DFT results

Within r2SCAN+U, CaCo2O4 (Pmmn) is found to have a crystallographic density D_x of 4.93 g/cc and a formation energy with respect to competing phases of -36 meV atom⁻¹.

Ba3WO6 (Fm-3m) was studied in r²SCAN, where its crystallographic density D_x equals 6.62 g/cc, its formation energy with respect to competing phases equals 106 meV atom⁻¹ and its cohesive energy equals 5.93 eV per atom.

V2SnC MAX phase (P63/mmc) was studied in r²SCAN, where its crystallographic density D_x equals 7.14 g/cc, its formation energy with respect to competing phases equals 44 meV atom⁻¹, its cohesive energy equals 5.44 eV per atom and its DOS(E_F) equals 0.56 per eV per atom.

Within r²SCAN, Pt5Ag (P4/mmm) is found to have a crystallographic density D_x of 19.24 g/cc, a formation energy with respect to competing phases of 32 meV atom⁻¹, a cohesive energy of 5.21 eV per atom and a DOS(E_F) of 1.36 per eV per atom.

Hg3BeTe4 (P-43m) was studied in r²SCAN, where its crystallographic density D_x equals 7.32 g/cc, its formation energy with respect to competing phases equals 31 meV atom⁻¹ and its cohesive energy equals 2.02 eV per atom.

Within r2SCAN+rVV10, TlSn4Se8 (R-3m) is found to have a crystallographic density D_x of 5.51 g/cc, a formation energy with respect to competing phases of 33 meV atom⁻¹, a cohesive energy of 3.33 eV per atom and a DOS(E_F) of 0.24 per eV per atom.

Within r2SCAN+U, V25O32 (P1) is found to have a crystallographic density D_x of 4.98 g/cc and a formation energy with respect to competing phases of 11 meV atom⁻¹.

Within r²SCAN, double perovskite Ba2ScNbO6 (Fm-3m) is found to have a crystallographic density D_x of 6.04 g/cc, a formation energy with respect to competing phases of -88 meV atom⁻¹ and a cohesive energy of 6.58 eV per atom.

Within r2SCAN+rVV10, Cd3PI2Cl (Pm) is found to have a crystallographic density D_x of 4.93 g/cc, a formation energy with respect to competing phases of 36 meV atom⁻¹ and a cohesive energy of 2.31 eV per atom.

rhombohedral BiAlO3 was studied in r²SCAN, where its crystallographic density D_x equals 8.47 g/cc, its formation energy with respect to competing phases equals 53 meV atom⁻¹ and its cohesive energy equals 5.14 eV per atom. In experiments on it, the density is 8.201 g/cm³ (perovskite, from unit-cell volume).

antiperovskite Ba3SnO was studied in r2SCAN+rVV10, where its crystallographic density D_x equals 5.65 g/cc, its formation energy with respect to competing phases equals -69 meV atom⁻¹, its cohesive energy equals 4.27 eV per atom and its DOS(E_F) equals 0.02 per eV per atom.

Within r²SCAN, CuMg2AlTe4 (I-42m) is found to have a crystallographic density D_x of 4.42 g/cc, a formation energy with respect to competing phases of 25 meV atom⁻¹ and a cohesive energy of 3.22 eV per atom.

Mn7ZnN2 (P4/mmm) was studied in r²SCAN, where its crystallographic density D_x equals 6.54 g/cc, its formation energy with respect to competing phases equals -24 meV atom⁻¹, its cohesive energy equals 3.72 eV per atom and its DOS(E_F) equals 0.24 per eV per atom.

lithium ruthenate (C2/m) was studied in r²SCAN, where its crystallographic density D_x equals 5.12 g/cc, its formation energy with respect to competing phases equals -12 meV atom⁻¹, its cohesive energy equals 4.71 eV per atom and its DOS(E_F) equals 0.06 per eV per atom.

Within r2SCAN+rVV10, ilmenite-type ZnTiO3 (R-3) is found to have a crystallographic density D_x of 5.24 g/cc, a formation energy with respect to competing phases of -4 meV atom⁻¹ and a cohesive energy of 5.74 eV per atom. Measurements on it find a density of 5.12 g/cm³ (298 K).

Within r²SCAN, yttrium oxycyanamide (P-3m1) is found to have a crystallographic density D_x of 4.26 g/cc, a formation energy with respect to competing phases of -65 meV atom⁻¹ and a cohesive energy of 6.84 eV per atom.